Calculated properties

At the rev-vdW-DF2 level, a neutral tin-site vacancy (V_Sn) (4-fold site) in tetragonal Sr2Rh4AgSn3 (space group No. 115) (30-atom cell, chemical potentials of the pure elements) shows an E_f of 2.71 eV. According to LDA, a neutral tungsten-site vacancy (V_W) (site 1 of 3) in triclinic ordered W0.75Mo0.25S0.75Te1.25 (space group No. 1) (24-atom cell, chemical potentials of the pure elements) (remark: doubtful: it includes the strain energy of another functional's geometry) has an E_f of 3.07 eV. According to r²SCAN, a neutral Pd vacancy (next to 2 Fe, 4 Pd and 6 Pt) in Fe2Pt5Pd5 (space group C2/m) (36-atom cell, from the pure elements) has an E_f of 1.21 eV. According to HSE06, a neutral oxygen-site vacancy (V_O) (site 5 of 6) in monoclinic MgCdZn4O6 (space group No. 6) (24-atom cell, chemical potentials of the pure elements) has an E_f of 4.49 eV. According to rVV10, neutral tellurium on the gallium site (Te_Ga) in monoclinic digallium pentatelluride (space group No. 12) (in the tellurium-rich limit, using a cell of 35 atoms) has an E_f of 1.00 eV. At the PBEsol level, a neutral oxygen self-interstitial (O_i) in rhombohedral ScBiRu2O6 (space group No. 146) (30-atom cell, chemical potentials of the pure elements) shows an E_f of -0.31 eV. At the PET-OMat-S (machine-learned potential) level, a neutral cesium-site vacancy (V_Cs) in orthorhombic Cs2Pt2NiSe4 (space group No. 69) (36-atom cell, chemical potentials of the pure elements) shows an E_f of 2.09 eV. According to r²SCAN, neutral mercury on the sulfur site (Hg_S) (site 1 of 4) in triclinic HgZn5S4Se2 (space group No. 1) (24-atom cell, chemical potentials of the pure elements) has an E_f of 4.56 eV. At the PBEsol level, a neutral cesium-site vacancy (V_Cs) in tetragonal CsCdCl2Br (space group No. 123) (40-atom cell, chemical potentials of the pure elements) shows an E_f of 5.17 eV. According to r²SCAN, neutral magnesium on the beryllium site (Mg_Be) (site 1 of 2) in rhombohedral Mg2BeCdS4 (space group No. 160) (64-atom cell, chemical potentials of the pure elements) has an E_f of -1.52 eV. At the r²SCAN level, a neutral aluminum-site vacancy (V_Al) (site 4 of 5) in rhombohedral Pt2Cu4Al9 (space group No. 146) (30-atom cell, chemical potentials of the pure elements) shows an E_f of 1.22 eV. According to HSE06, a neutral Ag vacancy (4-fold site) in Ba2Ag3In4Ga (space group P-4m2) (30-atom cell, from the pure elements) (remark: doubtful: it includes the strain energy of another functional's geometry) has an E_f of 0.44 eV. According to mBEEF, a neutral molybdenum-site vacancy (V_Mo) (site 2 of 3) in tetragonal ordered W0.5Mo1.5N (space group No. 115) (24-atom cell, chemical potentials of the pure elements) (remark: doubtful: it includes the strain energy of another functional's geometry) has an E_f of 1.24 eV. According to TM, a neutral rhenium-site vacancy (V_Re) in trigonal CoRe2O8 (space group No. 147) (33-atom cell, chemical potentials of the pure elements) (remark: doubtful: it includes the strain energy of another functional's geometry) has an E_f of 9.76 eV. At the PET-OMAD-S+D3(BJ) (machine-learned potential) level, a neutral Sc-on-Y antisite in Y2Sc3InN6 (space group P2/m) (24-atom cell, from the pure elements) shows an E_f of -0.48 eV. At the HSE06 level, a neutral oxygen-site vacancy (V_O) in tetragonal K2Sc2As2O (space group No. 139) (35-atom cell, chemical potentials of the pure elements) (remark: doubtful: it includes the strain energy of another functional's geometry) shows an E_f of 6.54 eV. According to r²SCAN, a neutral carbon-site vacancy (V_C) (site 3 of 3) in rhombohedral Ti3Ta2Al2C3 (space group No. 160) (40-atom cell, chemical potentials of the pure elements) has an E_f of 3.47 eV. According to r2SCAN+SOC, neutral tin on the zinc site (Sn_Zn) in tetragonal La5Zn2Sn (space group No. 140) (32-atom cell, chemical potentials of the pure elements) (remark: doubtful: it includes the strain energy of another functional's geometry) has an E_f of -1.46 eV. At the HSE06 level, a neutral phosphorus-site vacancy (V_P) (site 1 of 2) in triclinic BaMnP2O7 (space group No. 2) (44-atom cell, chemical potentials of the pure elements) shows an E_f of 11.95 eV. At the PBEsol level, neutral platinum on the tin site (Pt_Sn) (next to 4 S and 2 Se) in monoclinic SnPtS3Se (space group No. 12) (48-atom cell, chemical potentials of the pure elements) shows an E_f of -0.09 eV. According to r2SCAN+rVV10, a neutral ruthenium-site vacancy (V_Ru) (site 1 of 2) in tetragonal Ti5Ru4Ga (space group No. 123) (40-atom cell, chemical potentials of the pure elements) (remark: doubtful) has an E_f of 2.83 eV. According to SevenNet-0 (machine-learned potential), a neutral rhodium-site vacancy (V_Rh) in hexagonal Ru4Rh3 (space group No. 176) (in the ruthenium-rich limit, using a cell of 28 atoms) has an E_f of 1.58 eV. According to SCAN+rVV10, a neutral silver-site vacancy (V_Ag) in cubic SrPdAg4 (space group No. 216) (24-atom cell, chemical potentials of the pure elements) (remark: doubtful: it includes the strain energy of another functional's geometry) has an E_f of 0.78 eV. At the LDA level, neutral niobium on the zirconium site (Nb_Zr) in tetragonal Zr2NbPt9 (space group No. 123) (24-atom cell, chemical potentials of the pure elements) (remark: doubtful: it includes the strain energy of another functional's geometry) shows an E_f of 2.28 eV.